{"compound": "BaMg2P2O8", "space_group": "R-3", "method": "DFT (LDA)", "remark": "doubtful: it includes the strain energy of another functional's geometry", "E_f [eV atom⁻¹]": -3.1}
{"compound": "NaMoO2", "space_group": "P-1", "system": "neutral vacancy on the Na sublattice (V_Na) (site 1 of 2), supercell size: 32 atoms", "method": "DFT (PBEsol)", "average DOS within approximately ±0.4 eV of the Fermi level [states/eV per atom]": 0.173}